[MS0] C4H10F4GeS2 [P21/c], at 3 GPa (remark: doubtful): effective mass of electrons = 2.80 m_e
[PBEsol] tetragonal AlH₅K₂ [P4/mmm]: effective mass of electrons = 0.47 m_e
[AM05] hexagonal LiO [P63/mmc], +1.5% uniaxial strain along [1-100], other dimensions held: effective mass of electrons = 0.89 m_e
[HLE17] orthorhombic F₂Hg [Pnma]: effective mass of electrons = 0.34 m_e
[AM05] hexagonal BaBiK [P6̄2m] (remark: doubtful: the gap is so narrow that the bands may be inverted): effective mass of electrons = 0.07 m_e
[LDA] rhombohedral C₃I₃P₃ [R3̄c], at p = 3 GPa: effective mass of electrons = 0.42 m_e
[vdW-DF-cx] Ruddlesden-Popper O₄Sr₂Ti, +1.5% biaxial (001) strain at constant perpendicular cell length (remark: doubtful: the differences between the cells may be largely numerical noise or rounding): effective mass of electrons = 0.62 m_e
[HSE06] tetragonal CS₂ [P4₂/mnm], at p = 0.5 GPa: effective mass of electrons = 0.95 m_e